Calculated properties

interstitial H near the interface of amorphous Hf0.5Zr0.5O2 on amorphous SiO2, 1.3 Å into the amorphous SiO2 from interface 1, bonded to 1 O at charge +1, bonded to 1 Si at charge -1 / TASK (remark: one site in one model; shallow levels aren't counted; its depth differs with its charge) / preferred charge state for a Fermi level at the valence band top of amorphous Hf0.5Zr0.5O2 1 e / stable defect charge for the Fermi level at the bottom of the conduction band of amorphous Hf0.5Zr0.5O2 -1 e